Computed values

- MoNb2Sr3O9 (P-3m1): r²SCAN+U magnetic moment 0.13 Bohr magnetons per atom
- Fe4CrTa (P-3m1): DFT-r2SCAN magnetic moment 0.89 Bohr magnetons per atom
- BiIn2Ni8 (P4/mmm): DFT-r2SCAN magnetic moment 0.00 Bohr magnetons per atom
- VNp2Cl8 (C2/m): r²SCAN+U+rVV10 magnetic moment 0.45 Bohr magnetons per atom
- VGa2MgO6 (P1): r²SCAN+U magnetic moment 0.10 Bohr magnetons per atom
- PuBa3Te4 (Cmmm): r²SCAN+rVV10 magnetic moment 0.73 Bohr magnetons per atom
- InBa4O (I4_1/a): DFT-r2SCAN magnetic moment 0.15 Bohr magnetons per atom
- Ga5Rh10Mn4Cr (R-3m): DFT-r2SCAN magnetic moment 0.00 Bohr magnetons per atom
- ReTlNaBr6 (P-31c): r²SCAN+rVV10 magnetic moment 0.00 Bohr magnetons per atom
- CaAg2TlCl8 (P2/m): r²SCAN+rVV10 magnetic moment 0.00 Bohr magnetons per atom
- Fe2TlCs3Cl8 (C2): r²SCAN+U+rVV10 magnetic moment 0.00 Bohr magnetons per atom
- AgPu2S4 (Fd-3m): r²SCAN+rVV10 magnetic moment 1.29 Bohr magnetons per atom